Ru5Pt (space group P-6m2) was studied in TPSS, where its mean density of states in a window of roughly ±0.2 eV centred on EF equals 0.908 states/eV per atom.
Li2NbOsO6 (space group R3) was studied in DFT-PBEsol, where its mean density of states in a window of roughly ±0.2 eV centred on EF equals 0.580 states/eV per atom.
Within DFT-PBEsol, NiAs-type titanium arsenide (space group P6_3/mmc) (-0.8% (0001) biaxial strain) is found to have a mean density of states in a window of roughly ±0.2 eV centred on EF of 0.807 states/eV per atom, an average Fermi velocity of 3.042 10⁵ m/s, a strain energy per atom of 1.442 meV atom⁻¹ and an avg. in-plane stress (+ = tension) of -0.979 GPa.
Within DFT (LDA), ScN (scandium mononitride) (space group Fm-3m) (cell parameters taken from TiN) is found to have a mean density of states in a window of roughly ±0.2 eV centred on EF of 0.049 states/eV per atom, an isotropic shear modulus μ (Hill approximation) of 254.5 GPa, an E_VRH of 642.7 GPa, an elastic constant C11 of 964.0 GPa, an elastic constant C12 of 194.7 GPa and an elastic constant C44 of 191.9 GPa.
Ga2Se2Te (space group R3m) was studied in MS2, where its mean density of states in a window of roughly ±0.2 eV centred on EF equals 0.279 states/eV per atom.
Within DFT-r2SCAN, Co2NiSi6 (space group I4/mmm) (+2% [100] uniaxial strain) is found to have a mean density of states in a window of roughly ±0.2 eV centred on EF of 0.223 states/eV per atom, a strain energy per atom of 3.814 meV atom⁻¹ and a uniaxial stress (+ tensile, − compressive) of 4.793 GPa.
Within vdW-DF2, PtNi3SiGe3 (space group Pm) is found to have a mean density of states in a window of roughly ±0.2 eV centred on EF of 0.426 states/eV per atom.
Within vdW-DF-cx, CuO (copper(II) oxide) (space group P4_2/mmc) (at 6 GPa) is found to have a mean density of states in a window of roughly ±0.2 eV centred on EF of 0.568 states/eV per atom and an average Fermi velocity of 2.911 10⁵ m/s.
Ti2HfCN2 (space group P3m1) (+2.4% (0001) biaxial strain, out-of-plane dimension fixed) was studied in RPBE, where its mean density of states in a window of roughly ±0.2 eV centred on EF equals 0.383 states/eV per atom, its strain energy per atom equals 21.30 meV atom⁻¹ and its avg. in-plane stress (+ = tension) equals 12.73 GPa.
CsTiBr3 (space group P6_3/mmc) (+3% (0001) biaxial strain) was studied in PW91, where its mean density of states in a window of roughly ±0.2 eV centred on EF equals 0.505 states/eV per atom and its spin polarisation near the Fermi level equals 78.78 %.
Within WC, RuPdNiSi6 (space group I4mm) is found to have a mean density of states in a window of roughly ±0.2 eV centred on EF of 0.300 states/eV per atom.
Bi2Te3-type diindium tritelluride was studied in PBE+D3(BJ), where its mean density of states in a window of roughly ±0.2 eV centred on EF equals 0.272 states/eV per atom and its energy relative to the Imm2 phase equals -5.09 meV atom⁻¹.